Computed values

1. amorphous InGaZnO4 of low density (5.53 g/cm³), Ga atom (neighbours O at 1.79, 1.85, 1.85 and 1.91 Å; nearest metal Ga at 3.13 Å; 4.39 Å from the defect) at an O vacancy (charge +1; the missing O was bonded to 1 In and 2 Ga; nearest metals Ga at 1.7 Å, In at 1.8 Å, Ga at 2.5 Å, Zn at 3.4 Å and In at 3.4 Å): HSE06 on r2SCAN geometries (remark: a learned potential made the glass; this form is never the stable one in HSE06) s-like net spin within the atom's PAW radius 0.003 electrons, p-orbital spin population in the atom's PAW sphere 0.003 electrons, d-projected spin population within the atomic PAW sphere 0.002 electrons